Computed values

Task: estimate the derived from a calculation of masses (PBEsol's bands fitted to HSE06's, without spin-orbit coupling) result for ThCa2P2Br2 in R-3m.
Answer: limited density-of-states mass of the electrons in HSE06 1.34 mₑ

Task: estimate the r2SCAN+rVV10 result for Ba3Zr2Te2S5 in I4/mmm.
Answer: lowest optical vibration 35 cm⁻¹ and highest vibration at Γ, with the longitudinal shift 411 cm⁻¹

Q: What does anisotropic Eliashberg theory in PBEsol give for Sn2MoNb4Hf in P-4m2?
A: The superconducting temperature by anisotropic Eliashberg theory is 21.3 K.

Q: What does r2SCAN meta-GGA give for As8O11 in P-1?
A: The volume is 17.0 Å³/atom.